[DFT-HSE06] La7Y24VO48 (R-3): ΔHf = -3.62 eV atom⁻¹
[DFT-r2SCAN] Zr5Pb3B (zirconium lead boride) (P63/mcm, #193): ΔHf = -0.55 eV atom⁻¹
[DFT-r2SCAN] PdAl7Ru8O32 (palladium aluminum ruthenium oxide) (P-1, #2): ΔHf = -1.84 eV atom⁻¹
[DFT-r2SCAN] MnPd8Te2 (manganese palladium telluride) (C2/m, #12): ΔHf = -0.32 eV atom⁻¹
[DFT-r2SCAN] WCuGe24Si32P6 (P1, #1): ΔHf = 0.06 eV atom⁻¹
[r²SCAN+U] FeV2O6 (C2/c): ΔHf = -2.19 eV atom⁻¹ [experiment: FeV2O6 (phase not stated): formation enthalpy -1899 kJ/mol (298 K)]
[DFT-r2SCAN] Ba2NdBiO6 (barium neodymium bismuth oxide) (C2/m, #12): ΔHf = -2.59 eV atom⁻¹
[r²SCAN0] Ga7Ru(BF4)8 (P1, #1): ΔHf = -2.66 eV atom⁻¹